Computed values

Formula, System, Functional, Remark, Result
amorphous InZnO_x (In/Zn = 1/1), "O atom (bonded to 3 In; 3.63 Å from the defect) at an O vacancy (charge +2; the missing O was bonded to 3 In and 1 Zn; nearest metals Zn at 1.8 Å, In at 2.5 Å, In at 2.7 Å, In at 2.7 Å and Zn at 3.0 Å)", LAK on r2SCAN geometries, such values missed their lab check; a learned potential made the glass; includes a lasting rearrangement of the glass, oxygen-17 quadrupolar coupling C_Q 5.48 MHz
amorphous In-Ga-Zn oxide (In:Ga:Zn = 2:1:3), "O atom (bonded to 1 In and 2 Ga; 2.97 Å from the defect) at interstitial H (charge +1; as a hydroxyl; nearest metals Zn at 2.4 Å, Zn at 2.5 Å, In at 2.5 Å, Ga at 2.7 Å and In at 2.7 Å)", r2SCAN, such values missed their lab check; a learned potential made the glass; includes a lasting rearrangement of the glass, oxygen-17 quadrupolar coupling C_Q 4.90 MHz; quadrupole asymmetry parameter η 0.06
amorphous Ga2O3, "O atom (neighbours Ga at 1.84 Å (which has 4 O), Ga at 1.89 Å (5 O), Ga at 2.13 Å (5 O); 2.47 Å from the defect) at an O vacancy with one H 2.9 Å away (charge -1; as H on metal; the missing O was bonded to 3 Ga; the metals nearest to the vacant site are Ga at 1.3 Å, Ga at 1.6 Å, Ga at 2.6 Å, Ga at 3.5 Å and Ga at 3.5 Å)", r2SCAN, such values missed their lab check; a learned potential made the glass; metals trap two of the electrons, oxygen-17 quadrupolar coupling C_Q -2.99 MHz; quadrupole asymmetry parameter η 0.87
amorphous phase of In-Ga-Zn-O with 3:2:1 cation stoichiometry, "O atom (bonded to 2 In and 1 Ga at 1.85 to 2.19 Å), melt-quench model no. 5, without defects", HSE06 on r2SCAN geometries, such values missed their lab check; a learned potential made the glass, oxygen-17 quadrupolar coupling C_Q 2.87 MHz
amorphous InGaO_x (In/Ga = 1/5), "O atom (bonded to 3 Ga; to 2 Ga without the defect; 3.90 Å from the defect) at interstitial H (charge -1; as a hydroxyl; nearest metals Ga at 2.2 Å, Ga at 2.3 Å, In at 2.7 Å, Ga at 3.3 Å and Ga at 3.6 Å)", HSE06 on r2SCAN geometries, "such values missed their lab check; a learned potential made the glass; the structure isn't a minimum in HSE06; it may ionize in a larger cell; metals trap two of the electrons, and in HSE06 such forms are almost never as stable as charge +1", oxygen-17 quadrupolar coupling C_Q 5.61 MHz
amorphous phase of In-Ga-Zn-O with 2:3:1 cation stoichiometry, "O atom (bonded to 1 In, 2 Ga and 1 Zn; 2.86 Å from the defect) at interstitial H (charge -1; as a hydroxyl; nearest metals Ga at 2.3 Å, In at 2.8 Å, In at 2.8 Å, In at 2.9 Å and Ga at 2.9 Å)", LAK on r2SCAN geometries, "such values missed their lab check; a learned potential made the glass; metals trap two of the electrons, and in HSE06 such forms are almost never as stable as charge +1; includes a lasting rearrangement of the glass", oxygen-17 quadrupolar coupling C_Q 2.65 MHz
amorphous InZnO_x (In/Zn = 1/3), "O atom (bonded to 2 In and 2 Zn; 3.89 Å from the defect) at an O vacancy holding two H (charge +2; as one H on metal and a hydroxyl; the missing O was bonded to 3 In and 1 Zn; nearest metals Zn at 1.7 Å, In at 2.0 Å, In at 2.6 Å, In at 3.0 Å and In at 3.6 Å)", r2SCAN, such values missed their lab check; a learned potential made the glass, oxygen-17 quadrupolar coupling C_Q 1.84 MHz; quadrupole asymmetry parameter η 0.43
amorphous InGaO_x (In/Ga = 2/1), "O atom (bonded to 3 In and 1 Ga; 3.45 Å from the defect) at an O vacancy (charge +2; the missing O was bonded to 4 In; nearest metals In at 2.1 Å, In at 2.2 Å, In at 2.4 Å, In at 2.7 Å and In at 3.2 Å)", LAK on r2SCAN geometries, "such values missed their lab check; a learned potential made the glass; the sign means little, as η is near 1", oxygen-17 quadrupolar coupling C_Q 1.19 MHz
amorphous InZnO_x (In/Zn = 1/2), "O atom (bonded to 4 Zn; 3.07 Å from the defect) at interstitial H (charge -1; as a hydroxyl; nearest metals Zn at 2.4 Å, Zn at 2.4 Å, In at 2.6 Å, In at 2.7 Å and Zn at 2.7 Å)", HSE06 on r2SCAN geometries, "such values missed their lab check; a learned potential made the glass; it may ionize in a larger cell; metals trap two of the electrons, and in HSE06 such forms are almost never as stable as charge +1; includes a lasting rearrangement of the glass", oxygen-17 quadrupolar coupling C_Q -1.61 MHz
amorphous In2O3, "O atom (bonded to 3 In; to 4 In without the defect; 1.62 Å from the defect) at interstitial H (charge -1; as a hydroxyl; nearest metals In at 2.6 Å, In at 2.7 Å, In at 2.7 Å, In at 2.8 Å and In at 2.9 Å)", LAK on r2SCAN geometries, "such values missed their lab check; a learned potential made the glass; it may ionize in a larger cell; metals trap two of the electrons, and in HSE06 such forms are almost never as stable as charge +1; includes a lasting rearrangement of the glass", oxygen-17 quadrupolar coupling C_Q 3.49 MHz
amorphous phase of In-Ga-Zn-O with 1:4:1 cation stoichiometry, "O atom (bonded to 4 Ga; 3.62 Å from the defect) at interstitial H (charge +1; as a hydroxyl; nearest metals Ga at 2.4 Å, Ga at 2.4 Å, Ga at 2.8 Å, Zn at 3.0 Å and Ga at 3.1 Å)", LAK on r2SCAN geometries, such values missed their lab check; a learned potential made the glass, oxygen-17 quadrupolar coupling C_Q 2.99 MHz
amorphous GaZnO_x (Ga/Zn = 5/1), "O atom (bonded to 2 Ga and 1 Zn at 1.82 to 1.88 Å), melt-quench model no. 7, without defects", HSE06 on r2SCAN geometries, such values missed their lab check; a learned potential made the glass, oxygen-17 quadrupolar coupling C_Q 6.10 MHz
amorphous GaZnO_x (Ga/Zn = 1/1), "O atom (bonded to 2 Ga; to 2 Ga and 1 Zn without the defect; 2.90 Å from the defect) at interstitial H (charge -1; as H on metal; nearest metals Zn at 1.7 Å, Zn at 1.7 Å, Zn at 3.2 Å, Ga at 3.3 Å and Ga at 3.3 Å)", HSE06 on r2SCAN geometries, such values missed their lab check; a learned potential made the glass; usually not the lowest form at this charge, oxygen-17 quadrupolar coupling C_Q 4.61 MHz
amorphous phase of In-Ga-Zn-O with 1:3:6 cation stoichiometry, "O atom (of a hydroxyl; neighbours Zn at 2.03 Å (which has 5 O), Zn at 2.19 Å (4 O), In at 2.28 Å (6 O); H at 0.982 Å; 0.98 Å from the defect) at an O vacancy holding two H (charge +2; as one H on metal and a hydroxyl; the missing O was bonded to 2 Ga and 1 Zn; nearest metals Ga at 1.8 Å, Ga at 1.9 Å, Zn at 2.6 Å, Zn at 3.2 Å and Ga at 3.4 Å)", LAK on r2SCAN geometries, such values missed their lab check; a learned potential made the glass, oxygen-17 quadrupolar coupling C_Q -5.31 MHz; quadrupole asymmetry parameter η 0.51
amorphous In-Zn oxide (In:Zn = 1:5), "O atom (bonded to 4 Zn at 1.96 to 2.08 Å) (the lower in coupling of 2 such), defect-free, quenched sample 5", r2SCAN, such values missed their lab check; a learned potential made the glass, oxygen-17 quadrupolar coupling C_Q -3.47 MHz; quadrupole asymmetry parameter η 0.05
amorphous GaZnO_x (Ga/Zn = 1/2), "O atom (bonded to 2 Ga and 1 Zn; 3.12 Å from the defect) at an O vacancy holding one H (charge -1; as H on metal; the missing O was bonded to 1 Ga and 3 Zn; nearest metals Zn at 1.3 Å, Ga at 1.7 Å, Zn at 2.0 Å, Zn at 2.1 Å and Zn at 3.2 Å)", HSE06 on r2SCAN geometries, "such values missed their lab check; a learned potential made the glass; it may ionize in a larger cell; metals trap two of the electrons, and in HSE06 such forms are almost never as stable as charge +1", oxygen-17 quadrupolar coupling C_Q -3.95 MHz
amorphous phase of In-Ga-Zn-O with 1:3:2 cation stoichiometry, "O atom (bonded to 2 Ga and 1 Zn; 2.81 Å from the defect) at interstitial H (charge -1; as H on metal; nearest metals Ga at 1.6 Å, Zn at 2.3 Å, Zn at 2.4 Å, Ga at 2.7 Å and Zn at 3.1 Å)", r2SCAN, "such values missed their lab check; a learned potential made the glass; usually not the lowest form at this charge; the sign means little, as η is near 1", oxygen-17 quadrupolar coupling C_Q -3.16 MHz; quadrupole asymmetry parameter η 0.97
amorphous In-Ga oxide (In:Ga = 3:1), "O atom (bonded to 2 In and 2 Ga; 2.84 Å from the defect) at interstitial H (charge -1; as H on metal; nearest metals Ga at 1.6 Å, In at 2.3 Å, In at 3.0 Å, Ga at 3.4 Å and In at 3.5 Å)", HSE06 on r2SCAN geometries, such values missed their lab check; a learned potential made the glass; usually not the lowest form at this charge; includes a lasting rearrangement of the glass, oxygen-17 quadrupolar coupling C_Q -3.10 MHz
amorphous In-Ga oxide (In:Ga = 1:2), "O atom (bonded to 1 In and 2 Ga; 2.40 Å from the defect) at interstitial H (charge +1; as a hydroxyl; nearest metals Ga at 2.5 Å, In at 2.6 Å, Ga at 2.6 Å, In at 2.7 Å and In at 2.9 Å)", r2SCAN, such values missed their lab check; a learned potential made the glass, oxygen-17 quadrupolar coupling C_Q 4.36 MHz; quadrupole asymmetry parameter η 0.41
amorphous GaZnO_x (Ga/Zn = 2/1), "O atom (bonded to 2 Ga and 1 Zn; 2.85 Å from the defect) at an O vacancy holding one H (charge +1; as H on metal; the missing O was bonded to 3 Ga; nearest metals Ga at 1.8 Å, Ga at 1.9 Å, Ga at 2.8 Å, Ga at 3.5 Å and Ga at 3.7 Å)", LAK on r2SCAN geometries, such values missed their lab check; a learned potential made the glass; includes a lasting rearrangement of the glass, oxygen-17 quadrupolar coupling C_Q 5.49 MHz
amorphous phase of In-Ga-Zn-O with 3:1:1 cation stoichiometry, "O atom (bonded to 3 In and 1 Ga; 3.15 Å from the defect) at interstitial H (charge -1; as H on metal; nearest metals In at 1.7 Å, Ga at 2.4 Å, Ga at 2.9 Å, In at 2.9 Å and In at 3.2 Å)", LAK on r2SCAN geometries, "such values missed their lab check; a learned potential made the glass; usually not the lowest form at this charge; the sign means little, as η is near 1", oxygen-17 quadrupolar coupling C_Q -1.62 MHz
amorphous phase of In-Ga-Zn-O with 5:1:3 cation stoichiometry, "O atom (bonded to 4 In; 2.82 Å from the defect) at an O vacancy (charge +2; the missing O was bonded to 1 In and 3 Zn; nearest metals Zn at 2.2 Å, In at 2.2 Å, Zn at 2.3 Å, Zn at 2.3 Å and In at 2.8 Å)", HSE06 on r2SCAN geometries, "such values missed their lab check; a learned potential made the glass; the sign means little, as η is near 1", oxygen-17 quadrupolar coupling C_Q -2.58 MHz
amorphous phase of In-Ga-Zn-O with 10:1:1 cation stoichiometry, "O atom (bonded to 2 In and 1 Ga; 3.21 Å from the defect) at an O vacancy (charge 0; the missing O was bonded to 3 In and 1 Ga; nearest metals Ga at 1.7 Å, In at 1.9 Å, In at 2.4 Å, In at 2.9 Å and In at 3.5 Å)", r2SCAN, such values missed their lab check; a learned potential made the glass, oxygen-17 quadrupolar coupling C_Q 4.90 MHz; quadrupole asymmetry parameter η 0.46
amorphous GaZnO_x (Ga/Zn = 1/5), "O atom (neighbours Ga at 1.87 Å (which has 4 O), Zn at 1.91 Å (4 O), Zn at 2.02 Å (5 O); 2.56 Å from the defect) at an O vacancy with one H 2.5 Å away (charge -1; as H on metal; the missing O was bonded to 1 Ga and 3 Zn; the metals nearest to the vacant site are Ga at 1.6 Å, Zn at 1.6 Å, Zn at 1.7 Å, Zn at 2.5 Å and Ga at 3.2 Å)", r2SCAN, "such values missed their lab check; a learned potential made the glass; metals trap two of the electrons, and in HSE06 such forms are almost never as stable as charge +1", oxygen-17 quadrupolar coupling C_Q 5.48 MHz; quadrupole asymmetry parameter η 0.55
amorphous phase of In-Ga-Zn-O with 5:1:6 cation stoichiometry, "O atom (bonded to 1 In and 3 Zn at 1.90 to 2.32 Å), melt-quench model no. 5, without defects", HSE06 on r2SCAN geometries, such values missed their lab check; a learned potential made the glass, oxygen-17 quadrupolar coupling C_Q -2.12 MHz
amorphous InGaO_x (In/Ga = 1/1), "O atom (bonded to 2 In and 1 Ga at 1.82 to 2.29 Å), melt-quench model no. 8, without defects", HSE06 on r2SCAN geometries, such values missed their lab check; a learned potential made the glass, oxygen-17 quadrupolar coupling C_Q 4.69 MHz
amorphous phase of In-Ga-Zn-O with 4:1:1 cation stoichiometry, "O atom (bonded to 2 In and 1 Zn; 3.14 Å from the defect) at an O vacancy holding two H (charge 0; as two H on metals; the missing O was bonded to 3 In and 1 Zn; nearest metals In at 2.2 Å, Zn at 2.2 Å, In at 2.3 Å, In at 2.5 Å and Ga at 3.2 Å)", r2SCAN, such values missed their lab check; a learned potential made the glass, oxygen-17 quadrupolar coupling C_Q 5.44 MHz; quadrupole asymmetry parameter η 0.57
amorphous InZnO_x (In/Zn = 5/1), "O atom (neighbours Zn at 1.99 Å (which has 4 O), In at 2.11 Å (6 O), In at 2.12 Å (5 O); 3.23 Å from the defect) at an O vacancy (charge 0; the missing O was bonded to 3 In and 1 Zn; nearest metals In at 2.0 Å, In at 2.2 Å, In at 2.5 Å, Zn at 3.3 Å and In at 3.5 Å)", LAK on r2SCAN geometries, such values missed their lab check; a learned potential made the glass; it may ionize in a larger cell, oxygen-17 quadrupolar coupling C_Q 4.30 MHz; quadrupole asymmetry parameter η 0.56
amorphous In-Zn oxide (In:Zn = 2:1), "O atom (bonded to 3 In and 1 Zn; to 3 In without the defect; 1.71 Å from the defect) at interstitial H (charge +1; as a hydroxyl; nearest metals Zn at 2.3 Å, Zn at 2.4 Å, In at 2.7 Å, Zn at 2.9 Å and In at 2.9 Å)", HSE06 on r2SCAN geometries, such values missed their lab check; a learned potential made the glass, oxygen-17 quadrupolar coupling C_Q -1.41 MHz